Simulation summary

| Crystal | Symmetry | Theory | Density [g/cm³] | Mean distance to the nearest neighbour [Å] | Lattice constant a [Å] | Lattice constant b [Å] | Lattice constant c [Å] | Β of the conventional cell [°] |
|---|---|---|---|---|---|---|---|---|
| GaNa4Cl5 | C2/m, #12 | r2SCAN meta-GGA | 2.422 | 2.811 | 13.43 | 4.009 | 9.946 | 119.8 |